Computed values

optB88-vdW gives V3BC3 in Imm2, No. 44 a density of states within about 0.2 eV of the Fermi energy of 0.707 states/eV per atom.